Calculations on GdScGe (I4/mmm) with rMS-RPBEl (remark: doubtful: it includes the strain energy of another functional's geometry) yield a formation enthalpy of -0.8 eV per atom.
With SOGGA, we obtain for the (11-20) surface of NaBeP (P63/mmc) (9.2 Å film) a γ_surf of 1.1 J m⁻².
Calculations on a sheet of ZrS2 (R-3m) (5 layers) with HISS yield an EA of 5.3 eV.
Calculations on a neutral rhodium antisite on the magnesium site (Rh_Mg) in MgZrRhAl (F-43m) (32-site supercell) with hybrid DFT (HSE06) yield a calculated largest gap near EF of 0.481 eV and a calculated E_LUMO − E_HOMO of 0.000 eV.
With DFT (PBEsol), we obtain for the (11-20) surface of Eu2PI (R-3m) (6.4 Å film) an average nearest-neighbour interatomic distance of 2.929 Å, a separation of the film's two opposite outermost atomic planes of 4.484 Å and a smallest interatomic separation of 2.782 Å.
Calculations on the Ag5Se(10-10) surface (P-62m) (8.7 Å slab) with DFT-LDA (remark: doubtful) yield a N(E) within ~0.2 eV of EF of 0.234 states/eV per atom.
Calculations on a neutral vacant tellurium site (Va_Te) (site 1 of 3) in Pb7Se2Te5 (P-1) (28-site supercell) with PBEsol0 (remark: doubtful) yield a calculated largest gap near EF of 0.843 eV and a calculated E_LUMO − E_HOMO of 0.843 eV.
Calculations on substitutional nickel on the copper site (Ni_Cu) (3-fold site) in TiCu3O4 (Cm) (1 out of 9) with DFT (r2SCAN) yield a unit cell dimension a of 11.69 Å, a cell parameter along the b axis of 2.973 Å, a unit cell dimension c of 7.209 Å, a mean dopant–neighbour distance over the 3 closest atoms of 1.862 Å and a lattice volume change on a per-atom basis of -1.025 %.
With DFT (PBEsol), we obtain for Zr5Pt3 (P-4m2) a formation enthalpy of -0.8 eV per atom.
Calculations on Ag8Au2Sn2Bi3Sb (Fmm2) with DFT (PBEsol) yield a V/N of 21 Å³ per atom.
Calculations on the Fe2Pd6Cu(100) surface (Fmmm) (3.9 Å slab) with DFT (PBEsol) yield a work function Φ of 5.0 eV.
Calculations on NbIr2Cu (I4/mmm) with hybrid DFT (HSE06) yield a bulk elastic modulus of 278 GPa.
With HSEsol, we obtain for a 2D sheet of Sb6Se2Te7 (Cm) (1-layer slab) a calculated energy gap of 1.0 eV.
With BEEF-vdW, we obtain for the (110) surface of Hf3TaNi2 (Fmm2) (6.6 Å film) a work function Φ of 4.0 eV.
Calculations on the TaMoO4(100) surface (I41md) (10.3 Å slab) with PET-OMat-S (machine-learned potential) yield a γ_surf of 1.1 J m⁻².
With hybrid DFT (HSE06), we obtain for the baria(10-10) surface (P63/mmc) (15.6 Å slab) a calculated energy gap of 2.7 eV. In the lab, bulk BaO (phase not stated) shows a band gap of 3.98 eV (2 K, direct, at X).
With vdW-DF-C09, we obtain for SrRhIrGe2 (F222) a N(E) within ~0.4 eV of EF of 0.323 states/eV per atom.
Calculations on a neutral vacant sodium site (Va_Na) in NaSO2Br (P21/m) (vs. pure elements, 30 atoms/cell) with DFT (PBEsol) yield a defect formation enthalpy ΔHf of 4.1 eV.
Calculations on the TaNb4Se2S2(001) surface (C2/m) (13.9 Å slab) with DFT (PBEsol) yield a work function Φ of 4.1 eV.
With evGW0@r2SCAN, we obtain for substitutional gallium on the thallium site (Ga_Tl) in LiTlSe2 (I-42d) (1 out of 8) a calculated largest gap near EF of 1.771 eV and a calculated E_LUMO − E_HOMO of 1.771 eV.
With HSE12+SOC, we obtain for substitutional selenium on the carbon site (Se_C) in CV2 (P-3m1) (1 out of 9) a N(E) within ~0.4 eV of EF of 0.344 states/eV per atom.
With DFT (PBEsol), we obtain for the MnFe3Co(010) surface (Imm2) (3.5 Å slab) a net magnetic moment μ of 2.6 μB per atom.
Calculations on substitutional zirconium on the hafnium site (Zr_Hf) in Hf4Ir3Cu (I4/mmm) (doped with 12.5% zirconium) with HISS yield a N(E) within ~0.4 eV of EF of 0.373 states/eV per atom.
With DFT (r2SCAN), we obtain for substitutional lead on the niobium site (Pb_Nb) in β-niobium hemicarbide (1 out of 18) a unit cell dimension a of 5.473 Å, a unit cell dimension c of 4.972 Å, a mean dopant–neighbour distance over the 3 closest atoms of 2.475 Å and a lattice volume change on a per-atom basis of 1.657 %.